Computed values

Formula, Space group, Theory, Mean plasma frequency [eV]
1T-SiTe2, P-3m1, "r2SCAN+D4, from the Fermi surface", 3.37
Lu7Ru2Te2, Imm2, "r2SCAN+rVV10, from the Fermi surface", 1.65
Ta7B4C4, Immm, "r2SCAN+rVV10, from the Fermi surface", 3.98
KMo3O9, C2/m, "r2SCAN+rVV10, from the Fermi surface", 1.59
NdTmSbTe3, Pmm2, "r2SCAN+rVV10, from the Fermi surface", 4.93
AlTi4N5, P4/nmm, "r2SCAN, from the Fermi surface", 5.72
Fe2RuGe, F-43m, "r2SCAN, from the Fermi surface", 4.94
Pd2Ga, Pnma, "r2SCAN, from the Fermi surface", 4.77
TiAuCd3, P4/nmm, "r2SCAN+rVV10, from the Fermi surface", 5.49
Cu3Au-type MnPt3, -, "r2SCAN, from the Fermi surface", 6.06
orthorhombic TiNiSi, -, "PBE, from the Fermi surface", 0.98
Sc2Re2C3, C2/m, "r2SCAN, from the Fermi surface", 4.01
antiperovskite La3InN, Pm-3m, "r2SCAN, from the Fermi surface", 3.09
Hf2SeBr5, Amm2, "r2SCAN, from the Fermi surface", 2.01
La2Ge2Br, I4_1/amd, "r2SCAN+rVV10, from the Fermi surface", 2.46
RhGa3, P4_2/mnm, "r2SCAN+D4, from the Fermi surface", 1.76
Zr2NiN, Cmcm, "r2SCAN, from the Fermi surface", 3.90
NiAs-type NiBi, P6_3/mmc, "r2SCAN, from the Fermi surface", 6.39
CaTi3Bi4, Fmmm, "r2SCAN, from the Fermi surface", 2.41
ThPaW2B4, Pmn2_1, "r2SCAN, from the Fermi surface", 2.38
ScNi, Pm-3m, "r2SCAN, from the Fermi surface", 6.58
Ba2Ge5Si, Amm2, "r2SCAN+rVV10, from the Fermi surface", 5.78
Sc4ZrRe2C7, Cmmm, "r2SCAN+rVV10, from the Fermi surface", 2.79
TlPbO3, R3c, "r2SCAN, from the Fermi surface", 2.27